Computed values

formula  symmetry  case  theory  remark  result
bare GaAs(110) surface  -  F atom (in F3S, which has no bond to the surface; bonded to S; F-S 1.53 Å) of reacted SF6 (split into F3S (with no bond to the surface) and 3 × F (on Ga)), surface coverage 0.74 nm⁻²  r2SCAN on r2SCAN+rVV10 geometries  other products may be lower  F Bader charge (ground state) -0.66 e
reaction Sc(Me-amd)Cp2* → Sc(CH3NC(CH3)NCH2)Cp2* + H* on Al/Sc-terminated Al3Sc(111) precovered with 3.4 C2H5 per nm²  -  2.03 nm² cell, Me-amd: N,N'-dimethylacetamidinate  harmonic transition-state theory on RPBE//rev-vdW-DF2  may be too fast, as any rise to the separated fragments isn't counted; the reactant is unbound in this method, so this means little  log10 of the forward rate coefficient in s⁻¹ at 200 °C -3.9; log10 of the forward rate coefficient in s⁻¹ at 300 °C -1.1; log10 of the forward rate coefficient in s⁻¹ at 400 °C 1.0
ZrCp(NMe2)3 adsorbed on bare TiN(111), ending in Ti  -  coverage 0.68 per nm², reacted: split into ZrC11H21N3 (on Ti) and 2 × H (on Ti), 3 C-H bonds opened and 1 Zr-H bond formed  r2SCAN+rVV10  this method missed its lab check; the slab's magnetism is unchecked; the slab's magnetism is probably much exaggerated; other products may be lower  reactive adsorption energy relative to the gas-phase molecule (negative = exothermic) -7.49 eV
antiparallel CdBr2 homobilayer with an interlayer registry midway between AbC AcB and AbC BaC  -  site order: bottom to top, uppercase = anion  HSE06-D3(BJ) on r2SCAN+rVV10 geometries  not checked against measurements; sensitive to the layer spacing, which this method didn't relax  energy referenced to the AbC AcB stacking order 17.21 meV per unit cell
Ga diffusion along the Σ7 (21-30)[0001] symmetric tilt grain boundary in hcp Ru  -  -  PBEsol  the same calculation in r2SCAN missed its lab check  vacancy-mediated migration barrier of substitutional Ga on Ru sites along [4-510], as an Ga–vacancy pair 2.77 eV
amorphous In-Ga-Zn oxide (In:Ga:Zn = 2:1:1)  -  O atom (bonded to 2 In and 1 Ga at 1.89 to 2.12 Å), defect-free, quenched sample 8  LAK on r2SCAN geometries  such values missed their lab check; a learned potential made the glass  ¹⁷O quadrupolar coupling constant C_Q 4.45 MHz
hexagonal HfB2  P6/mmm, hexagonal  iron on the hafnium site  PBEsol on r2SCAN geometries  not checked against measurements; may not be converged with the cell's size  solution energy of Fe relative to bulk Fe and bulk Hf 4.07 eV
low-density a-InGaZnO4 (ρ = 5.53 g/cm³)  -  O atom (of a hydroxyl; neighbours Zn at 2.05 Å (which has 4 O), In at 2.12 Å (5 O); H at 0.967 Å; 0.97 Å from the defect) at interstitial H (charge +1; as a hydroxyl; nearest metals In at 2.5 Å, Zn at 2.6 Å, Zn at 2.8 Å, Ga at 2.9 Å and Zn at 3.2 Å), 1 eV broadening, energies calibrated against the measured ZnO peak  r2SCAN with half a core hole  not checked against measurements; a learned potential made the glass  maximum cross-section σ_max of the 1st of 3 O K-edge absorption peaks 1.18 Mb; σ_abs at O K-edge peak 2 of 3 0.89 Mb; O K-edge absorption cross section at the 3rd of 3 peaks 0.47 Mb